Calculated properties

| crystal | theory | remark | result |
|---|---|---|---|
| tetragonal CuBSe₂(110) on an orthorhombic Ba₂ZnAs₂(110) substrate | r2SCAN+rVV10 | - | work of separation 0.50 J/m²; shortest distance across 2.26 Å; interface dipole 1.84 eV |
| cubic V₃Sn(100) on a trirutile-type MgTa₂O₆(101) substrate | r2SCAN+rVV10 | this method failed a lab check: work of separation | work of separation 2.31 J/m² |
| monoclinic InGa₃N₄(010) [wurtzite (11-20)] on a TiO₂(112) [I4₁/amd] substrate | r2SCAN+rVV10 | - | work of separation 1.96 J/m²; shortest distance across 1.86 Å; interface dipole -1.21 eV |
| Co(0001) on HfN(110) (rock salt structure) | r2SCAN+rVV10 | - | work of separation 3.67 J/m²; work of adhesion (at most twice the metal's surface energy) 3.67 J/m²; contact angle 64 degrees; spacing 2.14 Å |